{"compound": "indium antimonide-IV (021)", "space_group": "Cmcm", "method": "r2SCAN+rVV10", "work function [eV]": 4.43, "lab value": "InSb (zinc blende, F-43m): work function = 4.77 eV"}
{"compound": "Pt2B (310)", "space_group": "P42/mnm", "method": "r2SCAN", "work function [eV]": 5.33}
{"compound": "Ba2HgTaO6", "space_group": "Fm-3m", "system": "(110) surface", "method": "r2SCAN", "work function [eV]": 5.96}
{"compound": "Ba4Pt9Au3", "space_group": "R-3m", "system": "(10-14) surface", "method": "r2SCAN", "work function [eV]": 2.54}
{"compound": "LiNiAl2 (210)", "space_group": "Fm-3m", "system": "spin-unpolarized", "method": "r2SCAN", "work function [eV]": 3.44}
{"compound": "LiErHg2 (110)", "space_group": "Fm-3m", "method": "r2SCAN", "work function [eV]": 3.56}
{"compound": "Mo4ReSi3 (321)", "space_group": "I4/mcm", "method": "r2SCAN", "work function [eV]": 4.47}
{"compound": "Ta2VRe2 (110)", "space_group": "P4/mmm", "method": "r2SCAN", "work function [eV]": 4.76}
{"compound": "Hf3Ta2Si3B (0001)", "space_group": "P63/mcm", "method": "r2SCAN", "work function [eV]": 3.76}
{"compound": "Fe2CoNi", "space_group": "P4/mmm", "system": "(101) surface", "method": "r2SCAN", "work function [eV]": 4.28}
{"compound": "NiAlSi (201)", "space_group": "Cmce", "system": "spin-unpolarized", "method": "r2SCAN", "work function [eV]": 4.88}
{"compound": "Sr3La4C14 (710)", "space_group": "Immm", "method": "r2SCAN", "work function [eV]": 2.26}
{"compound": "Sc5Ta2B13 (111)", "space_group": "Cmcm", "method": "r2SCAN", "work function [eV]": 3.82}
{"compound": "TiTaRe2 (11-23)", "space_group": "R-3m", "method": "r2SCAN", "work function [eV]": 4.25}
{"compound": "Sc2HfB6 (11-26)", "space_group": "P6/mmm", "method": "r2SCAN", "work function [eV]": 3.75}
{"compound": "ZrNb2W", "space_group": "Fm-3m", "system": "(210) surface", "method": "PBEsol", "work function [eV]": 3.91}
{"compound": "C40 niobium digermanide (22-43)", "method": "r2SCAN", "work function [eV]": 4.38}
{"compound": "Ba3Sb (20-1)", "space_group": "C2/m", "method": "r2SCAN+rVV10", "work function [eV]": 2.46}
{"compound": "YNiAs (0001)", "space_group": "P63/mmc", "system": "spin-unpolarized", "method": "PBEsol", "work function [eV]": 2.34}
{"compound": "SnSb2", "space_group": "Cmmm", "system": "(310) surface", "method": "r2SCAN+rVV10", "work function [eV]": 4.24}
{"compound": "Ni9Pt (114)", "space_group": "I4/mmm", "method": "r2SCAN", "work function [eV]": 4.91}
{"compound": "NdHf3S6 (131)", "space_group": "C2/m", "method": "r2SCAN+rVV10", "work function [eV]": 3.65}
{"compound": "Zr3CuO (130)", "space_group": "Cmcm", "method": "r2SCAN", "work function [eV]": 3.65}
{"compound": "SrCoSiH", "space_group": "P4/nmm", "system": "(102) surface, no spin", "method": "r2SCAN", "work function [eV]": 3.51}